PBEsol gives the (010) surface of Bi1 S1 Sb1 Te2 (space group Pm, #6) (10.5 Å thick layer) an average nearest-neighbor distance of 2.718 Å, a film thickness (nucleus to nucleus) of 8.797 Å and a minimum nearest-neighbour distance of 2.430 Å. PBEsol gives the (10-11) surface of Fe2O3 (space group R-3c) (7.8 Å film) an average nearest-neighbor distance of 1.829 Å, a film thickness (nucleus to nucleus) of 7.436 Å and a minimum nearest-neighbour distance of 1.762 Å. PBE gives the (110) surface of Mg1 O3 Zn2 (space group Cmc2₁, #36) (9.7 Å thick layer) an average nearest-neighbor distance of 1.935 Å, a film thickness (nucleus to nucleus) of 9.076 Å and a minimum nearest-neighbour distance of 1.871 Å. PBEsol predicts that the (110) surface of HfZrC2 (space group P4/mmm) (4.6 Å film) has an average nearest-neighbor distance of 2.202 Å, a film thickness (nucleus to nucleus) of 2.233 Å and a minimum nearest-neighbour distance of 2.175 Å. PBEsol gives the (0001) surface of Bi2 Ca1 Mg2 (space group P-3m1, #164) (22.8 Å thick layer) an average nearest-neighbor distance of 2.959 Å, a film thickness (nucleus to nucleus) of 20.34 Å and a minimum nearest-neighbour distance of 2.811 Å. PBE predicts that the (010) surface of Nb1 W2 (space group Cmmm, #65) (6.8 Å thick layer) has an average nearest-neighbor distance of 2.737 Å, a film thickness (nucleus to nucleus) of 4.639 Å and a minimum nearest-neighbour distance of 2.699 Å. PBE+D3(BJ) gives a sheet of BiSbSeTe2 (space group Pm) (2 layers) an average nearest-neighbor distance of 2.963 Å, a distance between the outermost atomic planes of 17.25 Å and an average interlayer spacing of 9.866 Å. PBE predicts that a (10-11) film of Mg (about 11 Å thick, with Cd for the outermost Mg) has an average nearest-neighbor distance of 3.097 Å, a distance between the outermost atomic planes of 8.908 Å and a minimum distance d_min from a substitution site to any atom in the rest of the slab of 3.065 Å.